Relaxed structures from a DFT study of the reaction Si-H* + SiH2Me2 → Si-SiHMe2* + H2 (ligand exchange on a hydrogen-ended surface) on Si(100)-(2×1), with one H on each dimer atom

They can include metastable forms, forms that only their symmetry keeps from distorting, and reference structures, such as a clean host or a free molecule. Many lattices were held, and may come from another functional. Learned potentials proposed many of the starting structures, and made any amorphous part.

A slab (2 C, 32 H and 57 Si atoms), relaxed in r2SCAN+rVV10 with the first 32 atoms held:
91
Lattice="10.8715 0 0 0 10.8715 0 0 0 27.5" pbc="T T F"
H 0.806 0.806 6.006
H 6.239 0.804 6
H 1.912 1.912 6.006
H 7.35 1.914 6
H 3.524 3.524 6.006
H 8.957 3.522 6
H 4.63 4.63 6.006
H 10.068 4.632 6
H 0.804 6.239 6
H 6.242 6.242 6.006
H 7.348 7.348 6.006
H 1.914 7.35 6
H 3.522 8.957 6
H 8.959 8.959 6.006
H 4.632 10.068 6
H 10.066 10.066 6.006
Si 0 0 6.928
Si 5.436 0 6.928
Si 2.718 2.718 6.928
Si 8.154 2.718 6.928
Si 0 5.436 6.928
Si 5.436 5.436 6.928
Si 2.718 8.154 6.928
Si 8.154 8.154 6.928
Si 4.077 1.359 8.287
Si 9.513 1.359 8.287
Si 1.359 4.077 8.287
Si 6.795 4.077 8.287
Si 4.077 6.795 8.287
Si 9.513 6.795 8.287
Si 1.359 9.513 8.287
Si 6.795 9.513 8.287
Si 8.13 0.024 9.643
Si 5.459 2.694 9.642
Si 10.848 2.741 9.641
Si 8.177 5.412 9.641
Si 2.694 5.459 9.642
Si 0.022 8.131 9.642
Si 5.414 8.177 9.642
Si 2.744 10.848 9.64
Si 1.361 1.358 10.91
Si 4.076 4.075 10.913
Si 6.797 6.795 10.914
Si 9.509 9.511 10.915
Si 6.793 1.358 11.084
Si 9.51 4.075 11.08
Si 1.359 6.795 11.08
Si 4.082 9.516 11.081
Si 0.001 0 12.221
Si 2.717 2.716 12.227
Si 5.435 5.437 12.224
Si 8.149 8.156 12.234
Si 5.438 0.001 12.49
Si 8.151 2.718 12.483
Si 10.868 5.436 12.477
Si 2.721 8.158 12.474
Si 9.592 1.28 13.713
Si 3.998 1.437 13.725
Si 1.431 4 13.713
Si 6.715 4.158 13.72
Si 4.154 6.724 13.711
Si 9.434 6.868 13.719
Si 6.871 9.437 13.737
Si 1.285 9.59 13.708
Si 2.205 0.506 14.933
Si 0.505 2.21 14.933
Si 4.914 3.24 14.929
Si 3.216 4.94 14.925
Si 7.642 5.945 14.941
Si 5.937 7.644 14.945
Si 10.376 8.655 14.927
Si 8.68 10.357 14.932
H 2.569 0.12 16.327
H 0.122 2.588 16.326
H 5.273 2.891 16.332
H 2.845 5.314 16.322
H 8.02 5.563 16.334
H 5.545 8.002 16.339
H 10.758 8.285 16.322
H 8.353 10.73 16.336
H 5.635 0.214 16.415
Si 5.877 0.165 17.887
H 7.856 1.684 17.859
H 6.599 9.764 18.162
H 6.392 2.554 18.329
C 6.93 1.608 18.435
H 3.66 1.06 18.545
H 3.637 10.164 18.527
C 4.241 0.165 18.788
H 7.2 1.495 19.489
H 4.399 0.152 19.87

A slab (2 C, 32 H and 57 Si atoms), relaxed in r2SCAN+rVV10 with the first 32 atoms held:
91
Lattice="10.8715 0 0 0 10.8715 0 0 0 27.5" pbc="T T F"
H 0.806 0.806 6.006
H 6.239 0.804 6
H 1.912 1.912 6.006
H 7.35 1.914 6
H 3.524 3.524 6.006
H 8.957 3.522 6
H 4.63 4.63 6.006
H 10.068 4.632 6
H 0.804 6.239 6
H 6.242 6.242 6.006
H 7.348 7.348 6.006
H 1.914 7.35 6
H 3.522 8.957 6
H 8.959 8.959 6.006
H 4.632 10.068 6
H 10.066 10.066 6.006
Si 0 0 6.928
Si 5.436 0 6.928
Si 2.718 2.718 6.928
Si 8.154 2.718 6.928
Si 0 5.436 6.928
Si 5.436 5.436 6.928
Si 2.718 8.154 6.928
Si 8.154 8.154 6.928
Si 4.077 1.359 8.287
Si 9.513 1.359 8.287
Si 1.359 4.077 8.287
Si 6.795 4.077 8.287
Si 4.077 6.795 8.287
Si 9.513 6.795 8.287
Si 1.359 9.513 8.287
Si 6.795 9.513 8.287
Si 8.133 0.022 9.643
Si 5.461 2.693 9.642
Si 10.851 2.741 9.639
Si 8.178 5.406 9.643
Si 2.688 5.466 9.641
Si 0.018 8.137 9.642
Si 5.414 8.173 9.641
Si 2.748 10.848 9.642
Si 1.349 1.345 10.908
Si 4.073 4.08 10.905
Si 6.808 6.801 10.913
Si 9.511 9.514 10.923
Si 6.796 1.36 11.082
Si 9.514 4.069 11.083
Si 1.353 6.802 11.081
Si 4.085 9.513 11.083
Si 10.856 0.013 12.241
Si 2.697 2.73 12.209
Si 5.425 5.45 12.217
Si 8.141 8.171 12.241
Si 8.192 2.676 12.488
Si 10.85 5.454 12.478
Si 2.702 8.176 12.476
Si 5.478 10.838 12.486
Si 3.972 1.379 13.667
Si 1.395 3.994 13.706
Si 6.785 4.181 13.679
Si 4.159 6.76 13.707
Si 9.442 6.911 13.726
Si 1.246 9.584 13.726
Si 9.533 1.183 13.777
Si 6.969 9.495 13.774
Si 4.859 3.296 14.654
Si 2.179 0.513 14.926
Si 0.463 2.203 14.922
Si 3.173 4.982 14.89
Si 7.641 5.986 14.93
Si 5.948 7.698 14.921
Si 10.289 8.739 14.963
Si 8.578 10.443 15.257
H 5.765 0.69 16.239
H 2.606 0.155 16.315
H 0.145 2.595 16.332
H 5.183 3.048 16.272
H 2.915 5.237 16.339
H 7.997 5.571 16.322
H 5.556 8.018 16.329
H 10.783 8.247 16.289
H 8.059 2.759 16.513
Si 5.851 1.867 17.121
C 7.549 2.511 17.448
H 8.14 1.732 17.938
H 7.522 3.402 18.081
H 7.118 10.072 18.142
H 3.67 1.555 18.222
C 4.67 1.847 18.55
H 6.696 10.079 18.761
H 4.609 2.829 19.026
H 5.008 1.123 19.298

A slab (2 C, 32 H and 57 Si atoms), relaxed in r2SCAN+rVV10 with the first 32 atoms held:
91
Lattice="10.8715 0 0 0 10.8715 0 0 0 27.5" pbc="T T F"
H 0.806 0.806 6.006
H 6.239 0.804 6
H 1.912 1.912 6.006
H 7.35 1.914 6
H 3.524 3.524 6.006
H 8.957 3.522 6
H 4.63 4.63 6.006
H 10.068 4.632 6
H 0.804 6.239 6
H 6.242 6.242 6.006
H 7.348 7.348 6.006
H 1.914 7.35 6
H 3.522 8.957 6
H 8.959 8.959 6.006
H 4.632 10.068 6
H 10.066 10.066 6.006
Si 0 0 6.928
Si 5.436 0 6.928
Si 2.718 2.718 6.928
Si 8.154 2.718 6.928
Si 0 5.436 6.928
Si 5.436 5.436 6.928
Si 2.718 8.154 6.928
Si 8.154 8.154 6.928
Si 4.077 1.359 8.287
Si 9.513 1.359 8.287
Si 1.359 4.077 8.287
Si 6.795 4.077 8.287
Si 4.077 6.795 8.287
Si 9.513 6.795 8.287
Si 1.359 9.513 8.287
Si 6.795 9.513 8.287
Si 8.13 0.025 9.642
Si 5.46 2.695 9.641
Si 10.849 2.742 9.643
Si 8.178 5.409 9.639
Si 2.694 5.46 9.643
Si 0.024 8.132 9.641
Si 5.412 8.177 9.642
Si 2.74 10.849 9.642
Si 1.359 1.36 10.916
Si 4.077 4.076 10.913
Si 6.794 6.788 10.907
Si 9.513 9.514 10.913
Si 6.795 1.362 11.082
Si 9.512 4.077 11.084
Si 1.358 6.797 11.082
Si 4.076 9.515 11.082
Si 10.866 0.007 12.231
Si 2.722 2.716 12.228
Si 5.435 5.436 12.227
Si 8.154 8.144 12.214
Si 5.437 0.001 12.482
Si 8.152 2.72 12.486
Si 10.87 5.44 12.482
Si 2.713 8.159 12.483
Si 9.581 1.28 13.729
Si 4.003 1.436 13.726
Si 1.438 4.003 13.713
Si 6.716 4.158 13.723
Si 4.152 6.722 13.716
Si 9.433 6.877 13.72
Si 6.886 9.433 13.696
Si 1.275 9.597 13.721
Si 2.207 0.511 14.939
Si 0.508 2.218 14.932
Si 4.926 3.23 14.943
Si 3.224 4.934 14.935
Si 7.642 5.951 14.938
Si 5.942 7.657 14.925
Si 10.35 8.678 14.934
Si 8.637 10.375 14.962
H 2.58 0.135 16.336
H 0.151 2.616 16.325
H 5.303 2.861 16.34
H 2.841 5.313 16.328
H 8.017 5.579 16.336
H 5.559 8.037 16.318
H 10.739 8.287 16.322
H 6.3 0.115 16.906
Si 7.773 10.833 17.102
H 8.271 2.398 17.179
C 8.448 1.543 17.838
H 7.724 8.439 17.796
H 9.525 1.471 18.011
C 8.105 9.37 18.224
H 9.18 9.247 18.384
H 0.445 7.136 18.64
H 7.963 1.749 18.797
H 0.092 6.77 19.183
H 7.63 9.514 19.199

A slab (2 C, 32 H and 57 Si atoms), relaxed in r2SCAN+rVV10 with the first 32 atoms held:
91
Lattice="10.8715 0 0 0 10.8715 0 0 0 27.5" pbc="T T F"
H 0.806 0.806 6.005
H 6.239 0.804 6
H 1.912 1.912 6.005
H 7.35 1.914 6
H 3.524 3.524 6.005
H 8.957 3.522 6
H 4.63 4.63 6.005
H 10.068 4.632 6
H 0.804 6.239 6
H 6.242 6.242 6.005
H 7.348 7.348 6.005
H 1.914 7.35 6
H 3.522 8.957 6
H 8.959 8.959 6.005
H 4.632 10.068 6
H 10.066 10.066 6.005
Si 0 0 6.928
Si 5.436 0 6.928
Si 2.718 2.718 6.928
Si 8.154 2.718 6.928
Si 0 5.436 6.928
Si 5.436 5.436 6.928
Si 2.718 8.154 6.928
Si 8.154 8.154 6.928
Si 4.077 1.359 8.287
Si 9.513 1.359 8.287
Si 1.359 4.077 8.287
Si 6.795 4.077 8.287
Si 4.077 6.795 8.287
Si 9.513 6.795 8.287
Si 1.359 9.513 8.287
Si 6.795 9.513 8.287
Si 8.13 0.025 9.641
Si 5.46 2.694 9.642
Si 10.847 2.741 9.641
Si 8.177 5.411 9.641
Si 2.696 5.459 9.641
Si 0.023 8.131 9.641
Si 5.413 8.176 9.641
Si 2.741 10.848 9.641
Si 1.357 1.358 10.913
Si 4.079 4.077 10.913
Si 6.794 6.792 10.912
Si 9.513 9.515 10.913
Si 6.797 1.361 11.083
Si 9.509 4.073 11.082
Si 1.36 6.795 11.08
Si 4.078 9.513 11.08
Si 10.869 0.003 12.231
Si 2.718 2.717 12.221
Si 5.44 5.433 12.231
Si 8.153 8.154 12.221
Si 5.437 0 12.48
Si 8.153 2.716 12.491
Si 10.87 5.434 12.475
Si 2.72 8.154 12.48
Si 9.589 1.281 13.732
Si 3.999 1.436 13.714
Si 1.435 3.999 13.71
Si 6.718 4.152 13.731
Si 4.156 6.719 13.717
Si 9.435 6.87 13.709
Si 6.873 9.434 13.716
Si 1.284 9.589 13.716
Si 2.212 0.507 14.935
Si 0.514 2.212 14.934
Si 4.916 3.229 14.934
Si 3.219 4.932 14.929
Si 7.649 5.948 14.934
Si 5.944 7.647 14.936
Si 10.368 8.653 14.928
Si 8.666 10.352 14.935
H 2.59 0.131 16.329
H 0.155 2.602 16.328
H 5.26 2.85 16.334
H 2.84 5.306 16.324
H 8.042 5.589 16.327
H 5.568 8.026 16.331
H 10.742 8.274 16.323
H 8.286 10.695 16.336
H 8.143 2.701 16.405
Si 7.849 2.412 17.84
H 6.797 1.36 17.865
H 9.794 0.897 18.197
H 6.337 4.361 18.179
C 9.388 1.783 18.693
H 10.17 2.547 18.704
C 7.216 3.954 18.685
H 7.983 4.733 18.702
H 9.168 1.515 19.731
H 6.937 3.736 19.72

A slab (2 C, 32 H and 57 Si atoms), relaxed in r2SCAN+rVV10 with the first 32 atoms held:
91
Lattice="10.8715 0 0 0 10.8715 0 0 0 27.5" pbc="T T F"
H 0.806 0.806 6.005
H 6.239 0.804 6
H 1.912 1.912 6.005
H 7.35 1.914 6
H 3.524 3.524 6.005
H 8.957 3.522 6
H 4.63 4.63 6.005
H 10.068 4.632 6
H 0.804 6.239 6
H 6.242 6.242 6.005
H 7.348 7.348 6.005
H 1.914 7.35 6
H 3.522 8.957 6
H 8.959 8.959 6.005
H 4.632 10.068 6
H 10.066 10.066 6.005
Si 0 0 6.928
Si 5.436 0 6.928
Si 2.718 2.718 6.928
Si 8.154 2.718 6.928
Si 0 5.436 6.928
Si 5.436 5.436 6.928
Si 2.718 8.154 6.928
Si 8.154 8.154 6.928
Si 4.077 1.359 8.287
Si 9.513 1.359 8.287
Si 1.359 4.077 8.287
Si 6.795 4.077 8.287
Si 4.077 6.795 8.287
Si 9.513 6.795 8.287
Si 1.359 9.513 8.287
Si 6.795 9.513 8.287
Si 8.131 0.024 9.642
Si 5.461 2.695 9.641
Si 10.848 2.741 9.642
Si 8.177 5.41 9.641
Si 2.695 5.459 9.642
Si 0.024 8.132 9.641
Si 5.412 8.176 9.642
Si 2.74 10.848 9.641
Si 1.357 1.358 10.914
Si 4.08 4.077 10.912
Si 6.795 6.791 10.912
Si 9.513 9.514 10.914
Si 6.797 1.361 11.082
Si 9.511 4.075 11.083
Si 1.359 6.796 11.08
Si 4.075 9.512 11.08
Si 10.868 0.003 12.234
Si 2.721 2.716 12.221
Si 5.437 5.434 12.23
Si 8.155 8.15 12.221
Si 5.436 0 12.476
Si 8.154 2.718 12.489
Si -0.001 5.436 12.479
Si 2.716 8.154 12.482
Si 9.589 1.284 13.734
Si 4.001 1.435 13.715
Si 1.439 3.999 13.708
Si 6.717 4.154 13.728
Si 4.153 6.718 13.719
Si 9.435 6.872 13.718
Si 6.872 9.433 13.706
Si 1.28 9.59 13.722
Si 2.214 0.506 14.937
Si 0.52 2.214 14.935
Si 4.923 3.224 14.938
Si 3.223 4.928 14.933
Si 7.643 5.951 14.938
Si 5.941 7.652 14.933
Si 10.363 8.66 14.939
Si 8.655 10.355 14.934
H 2.591 0.132 16.332
H 0.178 2.613 16.328
H 5.288 2.843 16.334
H 2.839 5.301 16.327
H 8.017 5.59 16.336
H 5.566 8.035 16.326
H 10.737 8.285 16.334
H 8.245 10.704 16.325
H 8.136 2.419 16.658
H 9.107 3.577 17.574
C 8.38 2.765 17.667
H 10.22 0.741 18.063
H 7.468 3.182 18.104
Si 9.059 1.388 18.735
H 8.022 0.337 18.924
H 10.372 2.813 20.283
C 9.594 2.054 20.398
H 8.751 2.514 20.922
H 9.992 1.261 21.037

A slab (2 C, 32 H and 57 Si atoms), relaxed in r2SCAN+rVV10 with the first 32 atoms held:
91
Lattice="10.8715 0 0 0 10.8715 0 0 0 27.5" pbc="T T F"
H 0.806 0.806 6.005
H 6.239 0.804 6
H 1.912 1.912 6.005
H 7.35 1.914 6
H 3.524 3.524 6.005
H 8.957 3.522 6
H 4.63 4.63 6.005
H 10.068 4.632 6
H 0.804 6.239 6
H 6.242 6.242 6.005
H 7.348 7.348 6.005
H 1.914 7.35 6
H 3.522 8.957 6
H 8.959 8.959 6.005
H 4.632 10.068 6
H 10.066 10.066 6.005
Si 0 0 6.928
Si 5.436 0 6.928
Si 2.718 2.718 6.928
Si 8.154 2.718 6.928
Si 0 5.436 6.928
Si 5.436 5.436 6.928
Si 2.718 8.154 6.928
Si 8.154 8.154 6.928
Si 4.077 1.359 8.287
Si 9.513 1.359 8.287
Si 1.359 4.077 8.287
Si 6.795 4.077 8.287
Si 4.077 6.795 8.287
Si 9.513 6.795 8.287
Si 1.359 9.513 8.287
Si 6.795 9.513 8.287
Si 8.13 0.023 9.641
Si 5.459 2.694 9.642
Si 10.848 2.742 9.641
Si 8.177 5.412 9.641
Si 2.695 5.459 9.642
Si 0.023 8.13 9.641
Si 5.412 8.178 9.641
Si 2.742 10.848 9.641
Si 1.36 1.36 10.911
Si 4.076 4.076 10.914
Si 6.794 6.794 10.911
Si 9.512 9.512 10.912
Si 6.795 1.359 11.082
Si 9.512 4.076 11.081
Si 1.359 6.794 11.082
Si 4.078 9.513 11.082
Si 0.001 0.001 12.222
Si 2.717 2.718 12.229
Si 5.436 5.436 12.226
Si 8.151 8.153 12.225
Si 5.436 -0.001 12.484
Si 8.154 2.717 12.482
Si 0 5.434 12.482
Si 2.719 8.153 12.481
Si 9.592 1.279 13.716
Si 3.998 1.435 13.722
Si 1.434 3.998 13.723
Si 6.716 4.154 13.719
Si 4.156 6.717 13.72
Si 9.433 6.871 13.717
Si 6.874 9.434 13.722
Si 1.282 9.591 13.713
Si 2.209 0.504 14.94
Si 0.506 2.206 14.94
Si 4.927 3.226 14.939
Si 3.225 4.93 14.938
Si 7.645 5.942 14.939
Si 5.944 7.645 14.942
Si 10.366 8.661 14.928
Si 8.663 10.367 14.939
H 2.585 0.12 16.332
H 0.124 2.58 16.334
H 5.306 2.851 16.333
H 2.848 5.31 16.332
H 8.024 5.559 16.331
H 5.561 8.02 16.335
H 10.766 8.266 16.308
H 8.279 10.761 16.324
H 8.479 8.024 17.569
H 10.42 10.309 18.109
H 7.545 9.306 18.351
C 8.324 8.557 18.513
H 0.561 7.452 18.569
Si 9.912 9.337 19.117
H 7.948 7.832 19.241
C 0.343 8.043 19.463
H 1.278 8.499 19.799
H 0.007 7.354 20.244
H 9.635 10.105 20.361

A slab (2 C, 32 H and 57 Si atoms), relaxed in r2SCAN+rVV10 with the first 32 atoms held:
91
Lattice="10.8715 0 0 0 10.8715 0 0 0 27.5" pbc="T T F"
H 0.806 0.806 6.006
H 6.239 0.804 6
H 1.912 1.912 6.006
H 7.35 1.914 6
H 3.524 3.524 6.006
H 8.957 3.522 6
H 4.63 4.63 6.006
H 10.068 4.632 6
H 0.804 6.239 6
H 6.242 6.242 6.006
H 7.348 7.348 6.006
H 1.914 7.35 6
H 3.522 8.957 6
H 8.959 8.959 6.006
H 4.632 10.068 6
H 10.066 10.066 6.006
Si 0 0 6.928
Si 5.436 0 6.928
Si 2.718 2.718 6.928
Si 8.154 2.718 6.928
Si 0 5.436 6.928
Si 5.436 5.436 6.928
Si 2.718 8.154 6.928
Si 8.154 8.154 6.928
Si 4.077 1.359 8.287
Si 9.513 1.359 8.287
Si 1.359 4.077 8.287
Si 6.795 4.077 8.287
Si 4.077 6.795 8.287
Si 9.513 6.795 8.287
Si 1.359 9.513 8.287
Si 6.795 9.513 8.287
Si 8.131 0.024 9.643
Si 5.461 2.694 9.642
Si 10.848 2.741 9.642
Si 8.178 5.411 9.642
Si 2.696 5.459 9.642
Si 0.024 8.131 9.642
Si 5.413 8.177 9.642
Si 2.741 10.848 9.642
Si 1.357 1.358 10.914
Si 4.079 4.077 10.914
Si 6.794 6.792 10.913
Si 9.514 9.514 10.914
Si 6.797 1.361 11.084
Si 9.509 4.073 11.083
Si 1.36 6.795 11.08
Si 4.078 9.513 11.081
Si 10.869 0.002 12.232
Si 2.719 2.717 12.223
Si 5.439 5.433 12.232
Si 8.154 8.153 12.223
Si 5.438 0.001 12.481
Si 8.153 2.716 12.492
Si 10.87 5.434 12.475
Si 2.719 8.155 12.48
Si 9.589 1.281 13.733
Si 4 1.436 13.717
Si 1.435 4 13.711
Si 6.717 4.153 13.733
Si 4.155 6.72 13.718
Si 9.436 6.869 13.712
Si 6.873 9.433 13.717
Si 1.285 9.59 13.719
Si 2.213 0.507 14.937
Si 0.514 2.212 14.935
Si 4.916 3.23 14.935
Si 3.218 4.933 14.93
Si 7.649 5.948 14.937
Si 5.944 7.647 14.938
Si 10.369 8.653 14.931
Si 8.666 10.351 14.936
H 2.591 0.132 16.332
H 0.155 2.603 16.329
H 5.258 2.851 16.336
H 2.84 5.307 16.326
H 8.039 5.589 16.33
H 5.568 8.026 16.332
H 10.744 8.275 16.326
H 8.285 10.693 16.336
H 8.131 2.698 16.404
Si 7.838 2.397 17.837
H 6.786 1.345 17.857
H 9.781 0.878 18.179
H 6.321 4.339 18.193
C 9.379 1.761 18.682
H 10.162 2.524 18.694
C 7.203 3.932 18.694
H 7.967 4.714 18.715
H 9.162 1.488 19.719
H 6.927 3.705 19.728

A slab (2 C, 30 H and 57 Si atoms), relaxed in r2SCAN+rVV10 with the first 32 atoms held:
89
Lattice="10.8715 0 0 0 10.8715 0 0 0 27.5" pbc="T T F"
H 0.806 0.806 6.005
H 6.239 0.804 6
H 1.912 1.912 6.005
H 7.35 1.914 6
H 3.524 3.524 6.005
H 8.957 3.522 6
H 4.63 4.63 6.005
H 10.068 4.632 6
H 0.804 6.239 6
H 6.242 6.242 6.005
H 7.348 7.348 6.005
H 1.914 7.35 6
H 3.522 8.957 6
H 8.959 8.959 6.005
H 4.632 10.068 6
H 10.066 10.066 6.005
Si 0 0 6.928
Si 5.436 0 6.928
Si 2.718 2.718 6.928
Si 8.154 2.718 6.928
Si 0 5.436 6.928
Si 5.436 5.436 6.928
Si 2.718 8.154 6.928
Si 8.154 8.154 6.928
Si 4.077 1.359 8.287
Si 9.513 1.359 8.287
Si 1.359 4.077 8.287
Si 6.795 4.077 8.287
Si 4.077 6.795 8.287
Si 9.513 6.795 8.287
Si 1.359 9.513 8.287
Si 6.795 9.513 8.287
Si 8.13 0.024 9.642
Si 5.46 2.694 9.641
Si 10.849 2.741 9.643
Si 8.179 5.409 9.639
Si 2.694 5.46 9.642
Si 0.023 8.132 9.641
Si 5.412 8.177 9.642
Si 2.741 10.848 9.642
Si 1.358 1.358 10.916
Si 4.078 4.076 10.911
Si 6.795 6.789 10.907
Si 9.513 9.513 10.913
Si 6.795 1.36 11.082
Si 9.512 4.076 11.084
Si 1.358 6.797 11.08
Si 4.076 9.513 11.083
Si 10.865 0.004 12.232
Si 2.723 2.715 12.225
Si 5.435 5.436 12.225
Si 8.155 8.146 12.217
Si 8.154 2.718 12.486
Si -0.001 5.439 12.481
Si 2.713 8.157 12.482
Si 5.439 10.87 12.482
Si 9.581 1.277 13.731
Si 4.004 1.434 13.723
Si 1.44 4.002 13.71
Si 6.716 4.156 13.721
Si 4.153 6.72 13.715
Si 9.434 6.876 13.721
Si 6.887 9.434 13.702
Si 1.275 9.594 13.722
Si 2.21 0.509 14.937
Si 0.511 2.216 14.929
Si 4.927 3.228 14.94
Si 3.225 4.931 14.934
Si 7.642 5.949 14.936
Si 5.942 7.655 14.925
Si 10.35 8.675 14.939
Si 8.638 10.375 14.972
H 2.582 0.135 16.334
H 0.161 2.614 16.324
H 5.304 2.858 16.337
H 2.845 5.308 16.328
H 8.016 5.574 16.334
H 5.559 8.033 16.319
H 10.743 8.28 16.326
H 6.322 0.178 16.918
Si 7.793 0.004 17.112
H 8.334 2.435 17.152
C 8.493 1.586 17.824
H 7.665 8.507 17.877
H 9.568 1.499 18.002
C 8.1 9.432 18.266
H 9.172 9.265 18.404
H 8.008 1.815 18.778
H 7.656 9.627 19.247

A slab (2 C, 30 H and 57 Si atoms), relaxed in r2SCAN+rVV10 with the first 32 atoms held:
89
Lattice="10.8715 0 0 0 10.8715 0 0 0 27.5" pbc="T T F"
H 0.806 0.806 6.005
H 6.239 0.804 6
H 1.912 1.912 6.005
H 7.35 1.914 6
H 3.524 3.524 6.005
H 8.957 3.522 6
H 4.63 4.63 6.005
H 10.068 4.632 6
H 0.804 6.239 6
H 6.242 6.242 6.005
H 7.348 7.348 6.005
H 1.914 7.35 6
H 3.522 8.957 6
H 8.959 8.959 6.005
H 4.632 10.068 6
H 10.066 10.066 6.005
Si 0 0 6.928
Si 5.436 0 6.928
Si 2.718 2.718 6.928
Si 8.154 2.718 6.928
Si 0 5.436 6.928
Si 5.436 5.436 6.928
Si 2.718 8.154 6.928
Si 8.154 8.154 6.928
Si 4.077 1.359 8.287
Si 9.513 1.359 8.287
Si 1.359 4.077 8.287
Si 6.795 4.077 8.287
Si 4.077 6.795 8.287
Si 9.513 6.795 8.287
Si 1.359 9.513 8.287
Si 6.795 9.513 8.287
Si 8.131 0.022 9.642
Si 5.463 2.69 9.639
Si 10.848 2.742 9.643
Si 8.177 5.412 9.642
Si 2.694 5.459 9.64
Si 0.021 8.133 9.641
Si 5.412 8.178 9.643
Si 2.741 10.848 9.642
Si 1.357 1.357 10.915
Si 4.08 4.073 10.903
Si 6.797 6.796 10.913
Si 9.511 9.513 10.917
Si 6.797 1.356 11.082
Si 9.51 4.077 11.084
Si 1.357 6.797 11.077
Si 4.076 9.514 11.084
Si 10.866 0.002 12.233
Si 2.724 2.716 12.218
Si 5.436 5.431 12.217
Si 8.152 8.156 12.233
Si 8.157 2.711 12.485
Si 10.868 5.443 12.479
Si 2.71 8.158 12.48
Si 5.442 10.868 12.486
Si 9.582 1.271 13.735
Si 4.004 1.436 13.716
Si 1.439 4.003 13.699
Si 6.717 4.15 13.712
Si 4.15 6.715 13.699
Si 9.437 6.88 13.726
Si 6.882 9.439 13.731
Si 1.271 9.589 13.726
Si 2.214 0.507 14.93
Si 0.521 2.214 14.918
Si 4.919 3.237 14.929
Si 3.218 4.935 14.922
Si 7.647 5.936 14.928
Si 5.94 7.63 14.917
Si 10.345 8.679 14.955
Si 8.633 10.387 15.006
H 2.586 0.14 16.329
H 0.203 2.619 16.317
H 5.286 2.883 16.333
H 2.842 5.313 16.317
H 8.011 5.562 16.327
H 5.541 7.944 16.319
H 10.742 8.284 16.339
H 5.494 0.342 16.445
H 7.957 2.647 16.585
Si 7.888 0.216 17.143
C 6.039 10.825 17.311
C 8.285 2.026 17.425
H 5.784 9.77 17.42
H 9.354 2.192 17.567
H 5.674 0.486 18.196
H 8.593 10.268 18.169
H 7.762 2.376 18.322

A slab (2 C, 30 H and 57 Si atoms), relaxed in r2SCAN+rVV10 with the first 32 atoms held:
89
Lattice="10.8715 0 0 0 10.8715 0 0 0 27.5" pbc="T T F"
H 0.806 0.806 6.006
H 6.239 0.804 6
H 1.912 1.912 6.006
H 7.35 1.914 6
H 3.524 3.524 6.006
H 8.957 3.522 6
H 4.63 4.63 6.006
H 10.068 4.632 6
H 0.804 6.239 6
H 6.242 6.242 6.006
H 7.348 7.348 6.006
H 1.914 7.35 6
H 3.522 8.957 6
H 8.959 8.959 6.006
H 4.632 10.068 6
H 10.066 10.066 6.006
Si 0 0 6.928
Si 5.436 0 6.928
Si 2.718 2.718 6.928
Si 8.154 2.718 6.928
Si 0 5.436 6.928
Si 5.436 5.436 6.928
Si 2.718 8.154 6.928
Si 8.154 8.154 6.928
Si 4.077 1.359 8.287
Si 9.513 1.359 8.287
Si 1.359 4.077 8.287
Si 6.795 4.077 8.287
Si 4.077 6.795 8.287
Si 9.513 6.795 8.287
Si 1.359 9.513 8.287
Si 6.795 9.513 8.287
Si 8.13 0.024 9.643
Si 5.46 2.695 9.641
Si 10.849 2.741 9.644
Si 8.179 5.409 9.639
Si 2.694 5.46 9.643
Si 0.024 8.132 9.641
Si 5.412 8.177 9.643
Si 2.741 10.849 9.643
Si 1.359 1.358 10.917
Si 4.078 4.076 10.913
Si 6.794 6.788 10.908
Si 9.513 9.513 10.914
Si 6.795 1.361 11.082
Si 9.512 4.077 11.084
Si 1.358 6.797 11.081
Si 4.075 9.514 11.083
Si 10.866 0.004 12.233
Si 2.723 2.715 12.228
Si 5.435 5.436 12.228
Si 8.155 8.145 12.216
Si 5.438 -0.001 12.482
Si 8.154 2.719 12.486
Si -0.001 5.44 12.483
Si 2.713 8.157 12.485
Si 9.582 1.279 13.729
Si 4.004 1.435 13.725
Si 1.44 4.003 13.712
Si 6.717 4.156 13.723
Si 4.153 6.721 13.718
Si 9.434 6.878 13.722
Si 6.887 9.434 13.699
Si 1.274 9.594 13.726
Si 2.21 0.51 14.939
Si 0.51 2.216 14.93
Si 4.928 3.228 14.942
Si 3.226 4.931 14.936
Si 7.642 5.95 14.938
Si 5.943 7.657 14.927
Si 10.346 8.679 14.943
Si 8.634 10.381 14.969
H 2.582 0.136 16.336
H 0.157 2.612 16.325
H 5.303 2.859 16.34
H 2.845 5.308 16.33
H 8.017 5.575 16.336
H 5.561 8.037 16.32
H 10.737 8.284 16.33
H 6.275 0.167 16.859
H 8.23 2.482 17.048
Si 7.746 0.039 17.084
C 8.389 1.664 17.756
H 7.672 8.558 17.895
H 9.459 1.61 17.971
C 8.067 9.503 18.278
H 9.14 9.374 18.445
H 7.868 1.917 18.685
H 7.593 9.701 19.245
